First-principles data

| compound | space group | case | functional | remark | formation energy [eV] |
|---|---|---|---|---|---|
| NbSiC2 | P6_3mc | neutral C_{Si} defect, 32-atom supercell, elemental reference states | LDA | - | 4.05 |
| ordered In1.5Al0.5O3 | R3 | neutral V_{In} defect (site 2 of 3), 40-atom supercell, elemental reference states | GGA-PBEsol | - | 8.26 |
| ordered Li3Sb0.5As0.5 | R-3m | neutral V_{Li} defect (next to 1 As, 4 Li and 3 Sb), 32-atom supercell, elemental reference states | LDA | - | 1.00 |
| Ti3Co3Ge2Si | P3 | neutral V_{Co} defect, 27-atom supercell, elemental reference states | GGA-PBEsol | - | 1.90 |
| ordered In0.5Ga0.5S0.5Se0.5 | P3m1 | neutral V_{Ga} defect (next to 1 Ga and 3 S), 32-atom supercell, elemental reference states | PBE+D3(BJ) | doubtful | 3.04 |
| ordered Hf0.5Ti0.5O2 | P2_1 | neutral V_{O} defect (site 1 of 4), 24-atom supercell, elemental reference states | r²SCAN | doubtful: it includes the strain energy of another functional's geometry | 6.03 |
| InB2P2As | I-4m2 | neutral Li_{i} defect, 30-atom supercell, elemental reference states | GGA-PBEsol | - | 0.96 |
| ordered Mg0.5Zn0.5O | P3m1 | neutral V_{O} defect (next to 1 Mg and 3 Zn), 36-atom supercell, elemental reference states | SevenNet-0 (machine-learned potential) | - | 4.94 |
| Al3B5N8 | Cm | neutral V_{B} defect (site 4 of 5), 32-atom supercell, elemental reference states | PET-OMat-S (machine-learned potential) | - | 6.94 |
| ordered W0.5Mo0.5SeTe | P-6m2 | neutral V_{Mo} defect, -0.75% biaxial strain in the (0001) plane of the ordered structure, 24-atom supercell, referenced to the pure elements | r²SCAN+rVV10 | doubtful: it includes the strain energy of another functional's geometry | 5.47 |
| Zn3SeTe2 | P3m1 | neutral Se-on-Te antisite (site 2 of 4), 36-atom cell, from the pure elements | MACE-MPA-0 (machine-learned potential) | - | -0.40 |
| WO3 | P4/nmm | neutral V_{O} defect (next to 1 W), 32-atom cell, O-rich growth conditions | GGA-PBEsol | - | 3.87 |
| PbSiGe2 | P3m1 | neutral V_{Pb} defect (next to 4 Ge), 32-atom supercell, elemental reference states | GGA-PBE | - | 0.62 |
| TaMo2ReS8 | Pmm2 | neutral S vacancy (site 2 of 4), 24-atom cell, from the pure elements | PET-MAD-S 1.6 (machine-learned potential) | doubtful: it includes the strain energy of another functional's geometry | 2.92 |
| NaLaZr2O6 | Imm2 | neutral La-on-Na antisite, 40-atom cell, from the pure elements | r²SCAN | - | -0.22 |
| TaMoS2Se2 | P-6m2 | neutral Cu_{i} defect, 24-atom supercell, elemental reference states | LDA | doubtful: it includes the strain energy of another functional's geometry | -0.27 |
| HfTa2NbC4 | C2/m | neutral V_{C} defect (next to 1 Hf, 2 Nb and 3 Ta), 32-atom supercell, elemental reference states | BLYP | doubtful: it includes the strain energy of another functional's geometry | 0.66 |
| ordered Hf0.25Ti0.25Zr0.5O2 | C222 | neutral V_{Zr} defect, 36-atom supercell, elemental reference states | GGA-PBEsol | - | 17.05 |
| ordered W0.5Mo0.5Se1.5Te0.5 | P3m1 | neutral V_{Se} defect (site 5 of 6), 36-atom supercell, elemental reference states | rev-vdW-DF2 | - | 3.34 |
| Ti4NbN5 | C2/m | neutral V_{N} defect (next to 1 Nb and 5 Ti), 30-atom supercell, elemental reference states | GGA-PBE | - | 2.30 |
| BiPd | P6_3/mmc | neutral Pd_{i} defect, 32-atom cell, Pd-rich growth conditions | GGA-PBE | doubtful | 0.24 |
| ordered MoS0.25Se1.75 | P3m1 | neutral V_{Se} defect (site 6 of 7), 36-atom supercell, elemental reference states | MACE-MPA-0 (machine-learned potential) | doubtful: it includes the strain energy of another functional's geometry | 2.27 |
| HfPtSi | Pnma | neutral Si_{Hf} defect, 24-atom supercell, elemental reference states | SevenNet-l3i5 (machine-learned potential) | - | 2.99 |
| ordered Sn0.3Ge0.4Si0.3 | Cm | neutral Ge_{Si} defect (next to 1 Ge and 3 Si), 30-atom supercell, elemental reference states | LDA | doubtful: it includes the strain energy of another functional's geometry | -0.14 |
| Hf3ZrO8 | Pmm2 | neutral Li interstitial, 24-atom cell, from the pure elements | GGA-PBE | doubtful: it includes the strain energy of another functional's geometry | 2.42 |
| ZrO2 | P4_2/nmc | neutral V_{Zr} defect, 24-atom cell, Zr-rich growth conditions | GGA-PBEsol | - | 16.60 |
| Au5Sn | R32 | neutral Au vacancy (next to 10 Au and 2 Sn), 24-atom cell, Sn-rich | PET-OMat-S (machine-learned potential) | - | 0.16 |
| Cu2Al3 | P-3m1 | neutral C_{i} defect, 30-atom cell, Al-rich growth conditions | GGA-PBE | - | 2.08 |
| Si4GeC3 | P-43m | neutral Si-on-Ge antisite, 32-atom cell, from the pure elements | PBE+D3(BJ) | doubtful: it includes the strain energy of another functional's geometry | -0.43 |
| CaMgSi | Pnma | neutral Mg_{Si} defect, 24-atom supercell, elemental reference states | GGA-PBEsol | - | 2.22 |
| Cd2HgS2Se | P3m1 | neutral V_{Se} defect, +1.6% biaxial strain in the (0001) plane of the ordered structure, 24-atom supercell, referenced to the pure elements | vdW-DF-cx | - | 1.99 |
| ordered InP0.5Sb0.5 | P-4m2 | neutral P_{In} defect (next to 4 P), 32-atom supercell, elemental reference states | r²SCAN | doubtful: it includes the strain energy of another functional's geometry | 2.46 |